{"formula": "aniline adsorbed on 4H-SiC(000-1), with one H on each top C atom", "case": "associative (non-dissociative) adsorption at 1.02 nm⁻²", "xc": "rev-vdW-DF2//r2SCAN+rVV10", "remark": "not checked against measurements", "adsorption energy, negative when adsorption is favourable [eV]": -0.47}
{"formula": "atomic Cl adsorbed on Ni-terminated δ-Ni2Si(100) (axes b < a < c) precovered with 5.7 SiCl per nm²", "case": "1.05 nm² cell", "xc": "r2SCAN+rVV10//rev-vdW-DF2", "remark": "the same calculation in rev-vdW-DF2 missed its lab check on clean surfaces; the layer rearranges into a higher form than its reference, and a lower one may exist", "surface binding energy of the adsorbate, Eb (negative if bound) [eV]": -2.99, "ΔΔE_ads vs. clean surface (positive = weaker binding) [eV]": 0.70}
{"formula": "SiH2I2 adsorbed on Si-terminated PtSi(011) (axes b < a < c) precovered with 10.1 F per nm²", "case": "1.58 nm² cell", "xc": "r2SCAN+rVV10//rev-vdW-DF2", "remark": "the same calculation in rev-vdW-DF2 missed its lab check on clean surfaces; the surface itself rearranges; the layer rearranges into a lower form than its reference; an adsorbed state may be short-lived; it may split as it lands; the layer has a lower arrangement that the search missed; may include a further rebuilding of the surface", "surface binding energy of the adsorbate, Eb (negative if bound) [eV]": -0.47}
{"formula": "Zn(C2H5)2 adsorbed on Ir(111) precovered with 2.5 Me-amd per nm²", "case": "1.61 nm² cell, Me-amd: N,N'-dimethylacetamidinate", "xc": "rev-vdW-DF2", "remark": "this method missed its lab check on clean surfaces; an adsorbed state may be short-lived", "surface binding energy of the adsorbate, Eb (negative if bound) [eV]": -1.14}